| crystal | space group | theory | volume per atom [Å^3/atom] |
|---|---|---|---|
| tetragonal BeTe | P4$_{2}$/mnm | r2SCAN | 23.8 |